We ran r2SCAN on r2SCAN+rVV10 geometries on the reaction Si-C + CH3OH → Si-OCH3 + H-C of one molecule with one Si-C bond in SiOCN (amorphous, 11 at% H, model formula Si₄₀O₄₀N₁₈C₁₀H₁₄) (min. found across such bonds) (remark: barely checked against measurements; the glass is a bond-switching model; probably about 0.2 eV too low, to judge by coupled cluster on molecules) and found that its transition-state energy (relative to the free gas and the empty glass) is 0.78 eV.

When the reaction Zr-O + HBr → Zr-Br + H-O of one molecule with one Zr-O bond in ZrO₂ (amorphous) (min. found across such bonds) is calculated with r2SCAN+rVV10 (remark: barely checked against measurements; a learned potential made the glass; probably about 0.2 eV too low, to judge by coupled cluster on molecules; the search is unsure in glasses with a metal; the molecule may have easier ways to react), the transition-state energy (relative to the free gas and the empty glass) is 1.22 eV.

We ran r2SCAN on r2SCAN+rVV10 geometries on the reaction Ge-S + H2S → Ge-SH + H-S of one molecule with one Ge-S bond in GeS₂ (amorphous) (mean from a sample of 3 typical bonds) (remark: barely checked against measurements; a learned potential made the glass; probably about 0.2 eV too low, to judge by coupled cluster on molecules) and found that its transition-state energy (relative to the free gas and the empty glass) is 1.52 eV and its activation barrier (from the molecule's lowest state beside the bond) is 0.98 eV.

When the reaction Si-H + H2 → Si-H + H2 of one molecule with one Si-H bond in amorphous SiCN:H dielectric whose H atomic fraction is 21% (represented by Si₄₆N₃₂C₂₆H₂₈) (mean from a sample of 3 typical bonds) is calculated with r2SCAN+rVV10 (remark: barely checked against measurements; the glass is a bond-switching model; this glass's gap and easiest reactions may be those of defects; probably about 0.2 eV too low, to judge by coupled cluster on molecules), the transition-state energy (relative to the free gas and the empty glass) is 2.49 eV and the activation barrier (from the molecule's lowest state beside the bond) is 2.46 eV.

We ran r2SCAN on r2SCAN+rVV10 geometries on the reaction Si-C + CH3OH → Si-OCH3 + H-C of one molecule with one Si-C bond in amorphous SiC:H with a hydrogen content of 42 at.% (simulation cell Si₄₀C₄₄H₆₀) (one 1.91 Å bond selected for a low-lying TS, attacked Si [1 H, 3 C], leaving C [1 H, 3 Si], angles 101°, 103°, 131° to the bond) (remark: barely checked against measurements; the glass is a bond-switching model; probably about 0.2 eV too low, to judge by coupled cluster on molecules) and found that its transition-state energy (relative to the free gas and the empty glass) is 1.75 eV and its activation barrier (from the molecule's lowest state beside the bond) is 1.09 eV.

We ran r2SCAN on r2SCAN+rVV10 geometries on the reaction Nb-O + HF → Nb-F + H-O of one molecule with one Nb-O bond in Nb₂O₅ (amorphous) (at a typical 1.9 Å bond making Nb–O–Nb angles of 106° and 131°, target Nb bonded to 6 O, leaving O to 3 Nb) (remark: barely checked against measurements; a learned potential made the glass; probably about 0.2 eV too low, to judge by coupled cluster on molecules; the search is unsure in glasses with a metal; the attacked bond doesn't fully break) and found that its transition-state energy (relative to the free gas and the empty glass) is 0.31 eV.

When the reaction Si-O + CH3OH → Si-OCH3 + H-O of one molecule with one Si-O bond in HfSiO₄ (amorphous) (min. found across such bonds) is calculated with r2SCAN on r2SCAN+rVV10 geometries (remark: barely checked against measurements; a learned potential made the glass; probably about 0.2 eV too low, to judge by coupled cluster on molecules; the search is unsure in glasses with a metal; the molecule may have easier ways to react; the attacked bond doesn't fully break), the transition-state energy (relative to the free gas and the empty glass) is 0.75 eV.

We ran r2SCAN on r2SCAN+rVV10 geometries on the reaction Zr-O + NH3 → Zr-NH2 + H-O of one molecule with one Zr-O bond in amorphous ZrSiO4 (lowest found in a search over such bonds) (remark: barely checked against measurements; a learned potential made the glass; probably about 0.2 eV too low, to judge by coupled cluster on molecules; the search is unsure in glasses with a metal; the attacked bond doesn't fully break) and found that its transition-state energy (relative to the free gas and the empty glass) is 0.32 eV.

When the reaction O-H* + WF6 → O-WF5* + HF (first ligand exchange) on AlN(101̄0) passivated with OH on Al and H on N, one on each top-layer atom (A = 0.93 nm² per surface cell) is calculated with rev-vdW-DF2//r2SCAN+rVV10 (remark: r2SCAN+rVV10 missed its lab check on barriers), the transition-state energy (relative to the separated reactants) is -0.65 eV and the reverse barrier (from the adsorbed products) is 0.38 eV.

We ran PBE0-D3(BJ) on r2SCAN+rVV10 geometries on the reaction Y-O + NH3 → Y-NH2 + H-O of one molecule with one Y-O bond in amorphous Y2O3 (at one 2.16 Å bond picked as typical, with the attacked Y bonded to 6 O, and the leaving O to 4 Y at angles of 87°, 100° and 105° to the bond) (remark: barely checked against measurements; a learned potential made the glass; other bonds change too; probably about 0.2 eV too low, to judge by coupled cluster on molecules; the search is unsure in glasses with a metal; the attacked bond doesn't fully break; includes a lasting rearrangement of the glass) and found that its transition-state energy (relative to the free gas and the empty glass) is 1.68 eV.

When the etch step (*N)2SiF2 + HF(g) + HF(g) → (*N)SiF3 + *NH + HF(g) (HF breaking the Si-N back bond, with a second HF as the proton's relay; once the site has reacted with 1 HF) on β-Si₃N₄(101̄0) with NH₂ and NH coverages of 4.5 and 4.5 nm⁻² (simulation cell of 1.32 nm²) is calculated with r2SCAN+rVV10 (remark: this method missed its lab check on barriers; a higher saddle may lie on the way), the transition-state energy (relative to the separated reactants) is 0.16 eV and the reverse barrier (from the adsorbed products) is 1.83 eV.

When the reaction Si-N + H2S → Si-SH + H-N of one molecule with one Si-N bond in amorphous Si2N2O (mean over 3 typical bonds) is calculated with PBE0-D3(BJ) on r2SCAN+rVV10 geometries (remark: barely checked against measurements; a learned potential made the glass; probably about 0.2 eV too low, to judge by coupled cluster on molecules; many such bonds gave no path; at some sites the attacked bond doesn't fully break), the transition-state energy (relative to the free gas and the empty glass) is 3.64 eV and the activation barrier (from the molecule's lowest state beside the bond) is 2.89 eV.

When the reaction O-Ta(NMe2)4* + OH → O-Ta(NMe2)3(OH)* + NMe2 (ligand's substitution by a radical; following O-H* + Ta(NMe2)5 → O-Ta(NMe2)4* + HNMe2; the grafted Ta is bonded to one O of the surface) on SiO₂(101) surface (α-cristobalite) bearing 4.9 OH/nm² as single silanols (A = 1.63 nm² per surface cell) is calculated with RPBE//r2SCAN+rVV10 (remark: not checked against measurements; a lower path may exist; the saddle may be that of another motion), the transition-state energy (relative to the separated reactants) is -1.70 eV and the reverse barrier (from an intermediate) is 0.63 eV.

When the ligand transfer F* + Al(CH3)3 → CH3* + AlF(CH3)2, which hands CH3 to a top Ga atom (originally bonded to 3 F and 2 O) on surface-fluorinated β-Ga₂O₃(010), 11.6 F nm⁻² (surface area of 1.37 nm² per cell) is calculated with ωB97M-V//r2SCAN+rVV10 (remark: r2SCAN+rVV10 missed its lab check on barriers; a bond has opened before the start, over an unknown barrier; the saddle may be that of another motion; the surface is metastable, as it has a lower form), the transition-state energy (relative to the separated reactants) is -2.14 eV and the reverse barrier (from the adsorbed products) is 0.71 eV.

When the reaction Si-O + CH3OH → Si-OCH3 + H-O of one molecule with one Si-O bond in La₂Si₂O₇ (amorphous) (at one 1.63 Å bond picked for a low transition state and for a low product, with the attacked Si bonded to 4 O, and the leaving O to 1 Si and 2 La at angles of 100° and 130° to the bond) is calculated with rev-vdW-DF2 on r2SCAN+rVV10 geometries (remark: barely checked against measurements; a learned potential made the glass; other bonds change too; probably about 0.2 eV too low, to judge by coupled cluster on molecules; the search is unsure in glasses with a metal; the highest of 2 saddles; includes a lasting rearrangement of the glass), the transition-state energy (relative to the free gas and the empty glass) is 0.15 eV.

We ran HSE06-D3(BJ)//r2SCAN+rVV10 on the reaction GaCH3(g) + NH2* → NH(GaH(CH3))* (insertion in a surface bond) at a surface In atom on (0001) surface of InN, hydrogen-terminated away from the reaction site (3/4 ML H, with an H-terminated In neighbour, 1.30 nm² supercell) (remark: not checked against measurements; the path was followed in a higher electronic state; the surface rearranged as it relaxed) and found that its transition-state energy (relative to the separated reactants) is -0.88 eV and its reverse barrier is 0.89 eV.

We ran PBE0-D3(BJ) on r2SCAN+rVV10 geometries on the reaction Se-Se + CH3OH → Se-OCH3 + H-Se of one molecule with one Se-Se bond in GeSe₂ (amorphous) (mean from a sample of 3 typical bonds) (remark: barely checked against measurements; a learned potential made the glass; probably about 0.2 eV too low, to judge by coupled cluster on molecules; at some sites it includes a lasting rearrangement of the glass) and found that its transition-state energy (relative to the free gas and the empty glass) is 2.08 eV.

We ran r2SCAN+rVV10 on the reaction C=C + NH3 → C(NH2)-CH of one molecule with one C=C bond in hydrogenated amorphous carbon (a-C:H, 36 at.% H, C₉₆H₅₄ cell) (mean from a sample of 3 typical bonds) (remark: barely checked against measurements; the glass is a bond-switching model; probably about 0.2 eV too low, to judge by coupled cluster on molecules) and found that its transition-state energy (relative to the free gas and the empty glass) is 3.22 eV and its activation barrier (from the molecule's lowest state beside the bond) is 3.33 eV.

We ran r2SCAN on r2SCAN+rVV10 geometries on the reaction Si-O + NH3 → Si-NH2 + H-O of one molecule with one Si-O bond in Si₄₄O₆₆ model of amorphous SiOₓ with x = 1.5 (min. found across such bonds) (remark: barely checked against measurements; the glass is a bond-switching model; probably about 0.2 eV too low, to judge by coupled cluster on molecules) and found that its transition-state energy (relative to the free gas and the empty glass) is 0.79 eV.

We ran r2SCAN on r2SCAN+rVV10 geometries on the reaction Sr-O + NH3 → Sr-NH2 + H-O of one molecule with one Sr-O bond in SrTiO₃ (amorphous) (min. found across such bonds) (remark: barely checked against measurements; a learned potential made the glass; probably about 0.2 eV too low, to judge by coupled cluster on molecules; the search is unsure in glasses with a metal; the attacked bond doesn't fully break) and found that its transition-state energy (relative to the free gas and the empty glass) is 0.50 eV.

When the reaction Sn-O + H2 → Sn-H + H-O of one molecule with one Sn-O bond in ZnSnO₃ (amorphous) (reaction at Sn in 5-fold O coordination, cleaving a representative 2 Å bond to O that is linked to 2 Sn and 1 Zn at 126° and 132° to the cleaved bond) is calculated with PBE0-D3(BJ) on r2SCAN+rVV10 geometries (remark: barely checked against measurements; a learned potential made the glass; probably about 0.2 eV too low, to judge by coupled cluster on molecules; the search is unsure in glasses with a metal; reducing the cations instead may be far more favourable; the attacked bond doesn't fully break), the transition-state energy (relative to the free gas and the empty glass) is 1.49 eV and the activation barrier (from the molecule's lowest state beside the bond) is 1.19 eV.

We ran rev-vdW-DF2 on r2SCAN+rVV10 geometries on the reaction Ge-Ge + CH3OH → Ge-OCH3 + H-Ge of one molecule with one Ge-Ge bond in GeSe (amorphous) (bond length 2.6 Å at one typical site, Ge under attack bonded to 3 Se and 1 Ge, leaving Ge to 2 Se and 1 Ge, inclined 94° and 103° to the bond) (remark: barely checked against measurements; a learned potential made the glass; probably about 0.2 eV too low, to judge by coupled cluster on molecules; the attacked bond doesn't fully break) and found that its transition-state energy (relative to the free gas and the empty glass) is 2.18 eV and its activation barrier (from the molecule's lowest state beside the bond) is 1.93 eV.

We ran PBE0-D3(BJ) on r2SCAN+rVV10 geometries on the reaction Si-O + HF → Si-F + H-O of one molecule with one Si-O bond in Y₂Si₂O₇ (amorphous) (at a typical Si–O–Si linkage of 134°, breaking bond 1.64 Å, target Si bonded to 4 O, leaving O to 2 Si) (remark: barely checked against measurements; a learned potential made the glass; other bonds change too; probably about 0.2 eV too low, to judge by coupled cluster on molecules; the search is unsure in glasses with a metal; leaves out any barrier to the bond's final parting) and found that its transition-state energy (relative to the free gas and the empty glass) is 1.26 eV.

We ran ωB97M-V//r2SCAN+rVV10 on the ligand transfer F* + CH3COCl → Cl* + CH3COF, which hands Cl to a top Zn atom (originally bonded to 4 F and 1 O) on fluorinated wurtzite ZnO(10-10), with 11.9 F per nm² (1.34 nm² cell) (remark: r2SCAN+rVV10 missed its lab check on barriers; a higher saddle may lie on the way; the barrier may be largely the molecule's release from another site; the surface is metastable, as it has a lower form) and found that its transition-state energy (relative to the separated reactants) is -0.54 eV and its reverse barrier (from the adsorbed products) is 0.62 eV.